Simulation summary

BaYCuTe3 (Cmcm) by HSE06 with spin-orbit coupling where it matters, over all directions -> mean electron mass 0.46 electron masses
BeTe (F-43m) by r²SCAN, without spin-orbit coupling, over all directions -> mean electron mass 0.36 electron masses